[ωB97X-D3(BJ)] the transition state of the gas-phase ligand exchange AlH(CH3)2 + SiH4 → AlH2(CH3) + SiH3CH3, singlet path: r_Al–C (breaking bond) = 2.09 Å, MBO(Al–C) for the breaking bond = 0.60, r_Si–H (breaking bond) = 1.68 Å, MBO(Si–H) for the breaking bond = 0.46, interatomic distance R(Al-H) of the incipient bond = 1.67 Å, Mayer bond order of the forming Al-H bond = 0.45